First-principles data

Compound & Space group & Method & Result \\
\hline
orthorhombic Mo₂BC (molybdenum borocarbide) & Cmcm & r²SCAN+rVV10 & total solar absorptance of a smooth, flat surface 38 %; −ε1/ε2 at 633 nm 0.00; spectral reflectance at 633 nm 62 % \\
tetragonal CsRh₂Si₂ & I4/mmm & r²SCAN+rVV10 & total solar absorptance of a smooth, flat surface 59 %; −ε1/ε2 at 633 nm 0.00; spectral reflectance at 633 nm 37 %; 633 nm reflectivity contrast between light polarizations 20 points \\
CaZn2 & P6/mmm & r²SCAN & total solar absorptance of a smooth, flat surface 23 %; −ε1/ε2 at 555 nm 1.84; spectral reflectance at 555 nm 67 %; T_vis (daylight, 10 nm thick film) 48 %; 555 nm reflectivity contrast between light polarizations 54 points; middle principal plasma frequency normalised by the highest 1 \\